Task: estimate the PBEsol on HSE06 geometries result for Cr on Ti's site in rutile TiO2 in P42/mnm (charge -1, spin 3/2, about D2h symmetry, nucleus: Ti with 6 O at 1.93 to 2.02 Å, 3.54 Å from the atom with the most spin, mean of 4 alike) (remark: hardly checked against measurements for such a metal).
Answer: ⁴⁷Ti Fermi contact term a$_{iso}$ -0.52 MHz and ⁴⁷Ti anisotropic hyperfine coupling b (A∥ = a + 2b) -0.18 MHz